WNb2CN2 in Amm2, orthorhombic, Bi incorporated on the Nb sublattice (Bi_Nb) (next to 2 C and 4 N), substitution level 1/10 by DFT (PBEsol) -> DOS near EF (about ±0.4 eV) 0.178 states/eV per atom